HSE06 predicts that SrBSe3 [P21/c, #14] has a calculated lowest direct bandgap of 1.97 eV and a bandgap calculated with spin–orbit coupling (SOC) of 1.96 eV.
r2SCAN+rVV10 predicts that ReS2O9Cl [P-1, #2] has a formation energy per atom of -1.32 eV per atom.
r2SCAN gives NaGdTiO4 [P4/nmm, #129] a spacing between the uppermost valence band and the next one of like spin of 0.00 eV.
r2SCAN+U gives Na3NiIn2O6 [C2/m] a distance between the nearest nickel and oxygen atoms of 1.92 Å, a distance between the nearest indium and oxygen atoms of 2.16 Å and a distance between the nearest sodium and oxygen atoms of 2.33 Å.